First-principles data

Bis(ethylcyclopentadienyl)ruthenium adsorbed on a full inhibitor layer of trichloro(propyl)silane (bound by Si(nPr)Cl3 → SiC3H7Cl2* + Cl*; 2.0 per nm²) on bare Cu(111) (1.48 nm² cell) was studied in optB88-vdW//r2SCAN+rVV10 (remark: not checked against measurements), where its non-dissociative adsorption energy (negative if bound) equals -1.10 eV. MoO2Cl2 adsorbed on a full inhibitor layer of butyltrihydroxysilane (bound by Si(nBu)(OH)3 + OH* → SiC4H11O3* + H2O; 3.6 per nm²), less one molecule per cell, on a-Al₂O₃ slab with 7.2 surface OH per nm² (slab cell with a surface area of 1.11 nm²) was studied in optB88-vdW//r2SCAN+rVV10 (remark: not checked against measurements; one patch of a glass that a learned potential made; the reference layer relaxed to a lower form; the slab has a lower form), where its non-dissociative adsorption energy (negative if bound) equals -1.08 eV. Butyl(dimethylamino)dimethylsilane adsorbed on a-SiO₂ slab with 4.1 surface OH per nm² (slab cell with a surface area of 1.45 nm²) was studied in HSE06-D3(BJ)//r2SCAN+rVV10 (remark: not checked against measurements; one patch of a glass that a learned potential made; the slab has a lower form), where its non-dissociative adsorption energy (negative if bound) equals -1.28 eV. Within rev-vdW-DF2//r2SCAN+rVV10, MoO2Cl2 adsorbed on a full inhibitor layer of diethyl sulfide (bound by Et2S → C2H5S* + C2H5*; 2.6 per nm²) on bare (110) face of molybdenum (slab cell with a surface area of 1.54 nm²) (remark: not checked against measurements; the inhibitors move aside, over an unknown barrier) is found to have a non-dissociative adsorption energy (negative if bound) of -3.47 eV. Dicarbonyl(cyclopentadienyl)cobalt adsorbed on a full inhibitor layer of bis(dimethylamino)dimethylsilane (bound by SiMe2(NMe2)2 → SiC6H17N2* + ½ H2; 1.9 per nm²), less one molecule per cell, on bare (0001) face of ruthenium (slab cell with a surface area of 1.57 nm²) was studied in optB88-vdW//r2SCAN+rVV10 (remark: not checked against measurements), where its non-dissociative adsorption energy (negative if bound) equals -2.90 eV. H2 adsorbed on amorphous Si3N4 with 4.3 NH2 and 4.3 NH per nm², carrying the product of RuO4 → RuO4* (with new covalent bonds) (slab cell with a surface area of 1.16 nm²) was studied in optB88-vdW//r2SCAN+rVV10 (remark: not checked against measurements; one patch of a glass that a learned potential made; the precursor's own reaction is doubtful; the slab has a lower form), where its non-dissociative adsorption energy (negative if bound) equals -0.11 eV. TiCl4 adsorbed on a full inhibitor layer of acetic acid (bound by AcOH → C2H3O2* + ½ H2; 5.6 per nm²) on bare TiN(100) surface (slab cell with a surface area of 1.78 nm²) was studied in r2SCAN+rVV10 (remark: not checked against measurements; the adsorbed precursor is ionized, so this holds only at about one per cell), where its non-dissociative adsorption energy (negative if bound) equals -0.78 eV. Within optB88-vdW//r2SCAN+rVV10, tricarbonyl(trimethylenemethane)ruthenium adsorbed on a full inhibitor layer of aniline (bound by aniline + OH* → C6H6N* + H2O; 3.8 per nm²) on disordered RuO₂ on Ru(0001) with an OH density of 3.8 nm⁻² (ruthenium native-oxide model) (slab cell with a surface area of 1.57 nm²) (remark: not checked against measurements; its electronic state is in doubt; one patch of a glass that a learned potential made) is found to have a non-dissociative adsorption energy (negative if bound) of -0.65 eV. Within rev-vdW-DF2//r2SCAN+rVV10, (cyclopentadienyl)tris(dimethylamido)zirconium adsorbed on bare W(110) (1.13 nm² cell) (remark: this method missed its lab check on desorption; crowded by its periodic images; the adsorbed molecule has a nearly broken bond) is found to have a non-dissociative adsorption energy (negative if bound) of -3.67 eV. Within ωB97M-V//r2SCAN+rVV10, methanesulfonic acid adsorbed on a-HfO₂ slab with 6.7 surface OH per nm² (slab cell with a surface area of 1.19 nm²) (remark: not checked against measurements; one patch of a glass that a learned potential made) is found to have a non-dissociative adsorption energy (negative if bound) of -1.21 eV. Tetrakis(dimethylamido)titanium adsorbed on a full inhibitor layer of butanethiol (bound by BuSH + OH* → C4H9S* + H2O; 2.7 per nm²) on a-TiO₂ slab with 4.1 surface OH per nm² (slab cell with a surface area of 1.46 nm²) was studied in r2SCAN+rVV10 (remark: not checked against measurements; one patch of a glass that a learned potential made), where its non-dissociative adsorption energy (negative if bound) equals -1.58 eV. Within HSE06-D3(BJ)//r2SCAN+rVV10, bis(ethylcyclopentadienyl)ruthenium adsorbed on a full inhibitor layer of (dimethylamino)trimethylsilane (bound by SiMe3(NMe2) + H* → SiC3H9* + C2H7N; 2.8 per nm²), less one molecule per cell, on Cu2O(100) with 5.6 bridging OH per nm² (a model of copper's native oxide) (1.43 nm² cell) (remark: not checked against measurements) is found to have a non-dissociative adsorption energy (negative if bound) of -0.97 eV.